Within HSE06 on r2SCAN+rVV10 geometries, a freestanding (100)-oriented HfO₂ thin film 6 cation layers thick, cut from the ferroelectric orthorhombic Pca2_1 phase (polar axis [001], NH₃-covered surfaces (2 NH₃/25 Å² each)) (remark: not checked against measurements; it may have no barrier to the lower form; only metastable) is found to have a surface energy (mean of both faces, relative to the crystal and free NH3 at 0 K) of 0.60 J/m².